First-principles data

With DFT-HSE06, we obtain for BaSi2O2N2 [Cmc21] a calculated smallest direct gap of 4.48 eV and a calculated band gap including spin-orbit coupling of 4.44 eV. Experimentally, BaSi2O2N2 (phase not stated) has a band gap of 6.6 eV.
Calculations on NiSe2O5 [C2/c] with DFT-HSE06 yield a calculated smallest direct gap of 4.50 eV.
Calculations on C15H18ClNO [P21] with DFT-HSE06 yield a calculated smallest direct gap of 5.25 eV and a calculated band gap including spin-orbit coupling of 5.25 eV.
Calculations on LaGdO2Cl2 [P4mm] with DFT-HSE06 yield a calculated smallest direct gap of 5.81 eV.